1. ZnCu4NiSe8 (R3m): WC (remark: doubtful: it includes the strain energy of another functional's geometry) ΔE_mix vs. F-43m Zn5NiSe8 and F-43m Cu5NiSe8 1.785 meV atom⁻¹